BaAu2SnS4 (space group C2221) by r²SCAN => electronic permittivity 6.86
AgIn3As2S2 (space group P-4m2) by r²SCAN+rVV10 => bulk modulus 61 GPa
magnesium gallium sulfide (Mg2Ga2S5) (space group P-3m1) by vdW-DF3-opt2 => density 3.20 g/cm³, energy above competing phases 5 meV/atom
titanium hydride (Ti3H4) (space group Fd-3m) by r²SCAN => formation energy -0.4 eV per atom
titanium zinc oxide (Ti3ZnO) (space group Cmcm) by phonons alone in PBEsol, at 300 K => mean free path of electrons at 300 K 2.9 nm
magnesium cadmium zinc sulfide (Mg2CdZnS4) (space group I-42m) by r²SCAN+rVV10 => net magnetic moment 0.0 μB per atom
SrNi2Ge (space group P63/mmc) by r²SCAN => net magnetic moment 0.0 μB per atom
brownmillerite-type dicalcium aluminate, (110) surface by r²SCAN+rVV10 (remark: may be polar) => surface energy 2.5 J/m²
barium gallium arsenide (Ba3Ga2As4) (space group Pnma) by HSEsol => electronic permittivity 9.46, lowest optical vibration at Γ 39 cm⁻¹, highest vibration at Γ, with the longitudinal shift 257 cm⁻¹
Sc2GeTe4 (space group C2/m) by r²SCAN+rVV10 => lattice thermal conductivity along a at 300 K by the Boltzmann equation in r2SCAN 1.05 W/(m K), lattice thermal conductivity along b at 300 K by the Boltzmann equation in r2SCAN 1.36 W/(m K), lattice thermal conductivity along c at 300 K by the Boltzmann equation in r2SCAN 1.10 W/(m K), free path beyond which half of the heat is carried at 300 K by the Boltzmann equation in r2SCAN 11.6 nm, mean lattice thermal conductivity with one isotope of each element at 300 K by the Boltzmann equation in r2SCAN 1.17 W/(m K), share of the heat-carrying phonons' scattering that is by four-phonon collisions at 300 K by the Boltzmann equation in r2SCAN 13.0 %
lutetium ruthenium oxide (Lu2Ru2O7) (space group Fd-3m) by r²SCAN => density 8.69 g/cm³, energy above competing phases -16 meV/atom, cohesive energy 6.16 eV/atom
niobium cadmium carbide (Nb2CdC) (space group P6_3/mmc) by r²SCAN => volume 16 Å³ per atom
palladium telluride (PdTe5) (space group P2/m) by r²SCAN+rVV10 => shear modulus 21 GPa, Young's modulus 53 GPa
chalcopyrite BeSnAs2 (space group I-42d) by ensemble Monte Carlo (on r²SCAN's valleys corrected by HSE06) (remark: with couplings borrowed from higher states) => fall of the electrons' velocity between the field of its maximum and twice that field at 600 K 2 %, maximum drift velocity of electrons at 600 K 0.467 10⁷ cm/s, field at which electrons reach 90% of their maximum velocity at 600 K 47 kV/cm, electron mobility along the field by Monte Carlo at 600 K 150 cm²/(V s), mean energy of electrons at 100 kV/cm and 600 K 0.224 eV, mean velocity of electrons over their first 50 nm at 100 kV/cm and 600 K 0.55 10⁷ cm/s
Sc4MgAg3 (space group Pmmm), (112) surface by r²SCAN => work function 3.8 eV
intermetallic MoNi3 (space group Pmmn) by r²SCAN => resistivity at 300 K of a square wire 8 nm wide in r2SCAN, with any correction for spin-orbit coupling 13.4 μΩ cm, Drude lifetime of the electrons at 300 K in r2SCAN, with any correction for spin-orbit coupling 14.7 fs, phonon-limited resistivity at 77 K by Ziman's formula in r2SCAN, with any correction for spin-orbit coupling 2.45 μΩ cm, plasma energy in r2SCAN, with any correction for spin-orbit coupling 3.93 eV, rise of the phonon-limited resistivity with temperature at 300 K 0.380 % per K, ratio of the highest to the lowest resistivity by direction in r2SCAN, with any correction for spin-orbit coupling 6.20
thulium tantalum germanide (Tm2Ta3Ge4) (space group P2_1/c) by r²SCAN => density 11.88 g/cm³, energy above competing phases -68 meV/atom, states at Fermi level 0.39 per eV per atom
InSb3Se6 (space group P21/m), (201) surface by r²SCAN+rVV10 => surface energy 0.3 J/m²
Pb2Pr4I3 (space group P-3m1) by r²SCAN with the coupling to phonons => Sommerfeld coefficient γ in r2SCAN 9.74 mJ/(mol K²)
K4HgP2 (space group R-3m) by Boltzmann equation in r²SCAN+rVV10 => share of the lattice thermal conductivity that is tunnelling between modes at 300 K by the Boltzmann equation in r2SCAN 7.46 %, ratio of the best direction's lattice thermal conductivity to the worst's at 300 K by the Boltzmann equation in r2SCAN 1.03, lattice thermal conductivity in its worst direction at 300 K by the Boltzmann equation in r2SCAN 1.45 W/(m K), mean width of the phonons, as a share of their frequency, at 300 K by the Boltzmann equation in r2SCAN 3.81 %, mean lattice thermal conductivity in r2SCAN with dispersion forces at 300 K 1.47 W/(m K)
Y3GaS6 (space group R3) by Boltzmann equation in r²SCAN => share of the lattice thermal conductivity that is tunnelling between modes at 300 K by the Boltzmann equation in r2SCAN 25.00 %, ratio of the best direction's lattice thermal conductivity to the worst's at 300 K by the Boltzmann equation in r2SCAN 1.05, lattice thermal conductivity in its worst direction at 300 K by the Boltzmann equation in r2SCAN 1.37 W/(m K), mean width of the phonons, as a share of their frequency, at 300 K by the Boltzmann equation in r2SCAN 5.30 %, mean lattice thermal conductivity in r2SCAN at 300 K 1.39 W/(m K)
SrAl2O(BO3)2 (space group R-3c) by r²SCAN => shear modulus 34 GPa, Young's modulus 92 GPa
intermetallic TmZnSn2 (space group P4/nmm), compare: mixture by LDA (remark: 4f levels left out) => volume in LDA 21.07 Å³ per atom, formation energy in LDA -0.479 eV per atom
V5O6(BO3) (space group Cmc21) by r²SCAN+U => shear modulus 43 GPa, Young's modulus 118 GPa